DFT results

polar o-HfO₂ (100) (bulk Pmn2_1, free-standing slab, 8 cation layers), indexed on a 3.4 × 5.1 × 3.8 Å cell, bare / one-shot HSE06 on r2SCAN+rVV10 orbitals and geometries (remark: not checked against measurements) / specific surface energy (mean of both faces): 1.81 J m⁻² / energy difference E − E_m (m: bulk monoclinic P21/c phase): 686.6 meV per cation / total energy of the corresponding bulk phase relative to the bulk m-phase (P21/c): 136.2 meV per cation
unsupported 8-cation-layer ZrO₂ (110) slab cleaved from the tetragonal P42/nmc phase, indexed on a 3.6 × 3.6 × 5.2 Å cell, with 2 × (O replaced by 2 F) on each face per 26 Å² cell / r2SCAN+rVV10 (remark: not checked against measurements; it may have no barrier to the lower form; only metastable) / specific surface energy (mean of both faces, relative to the crystal and free HF and H2O at 0 K): -1.32 J m⁻² / energy with respect to the bulk monoclinic (P21/c) phase and isolated HF and H₂O molecules at 0 K: -212.1 meV per cation / E_sub per substitution of 2 F for one O on the pristine slab, using HF and producing H₂O (negative when energetically favoured): -2.776 eV / relative energy (vs. this slab's lowest-energy structure found): 33 meV per cation / magnitude of the vacuum-level step across the film: 0.00 eV / change in ionization potential relative to the bare film (from the bulk VBM, averaged over both surfaces): 0.08 eV
free-standing Hf₀.₅Zr₀.₅O₂ slab (parent phase: polar orthorhombic Pca21, orientation: (110), cation layers: 8), polar axis c, Hf and Zr in alternate planes, with 3 × (O added as a peroxide) on each face per 37 Å² cell / r2SCAN+rVV10 (remark: not checked against measurements) / specific surface energy (mean of both faces, relative to the crystal and free O2 at 0 K): 2.50 J m⁻² / relative energy (references: bulk monoclinic P21/c and free O₂, 0 K): 756.5 meV per cation / total energy of the corresponding bulk phase relative to the bulk m-phase (P21/c): 39.3 meV per cation / energy of the peroxide-bearing film minus that of the bare film and the O₂ consumed, per added O: 0.409 eV / magnitude of the vacuum-level step across the film: 0.40 eV / change in ionization potential relative to the bare film (from the bulk VBM, averaged over both surfaces): 2.79 eV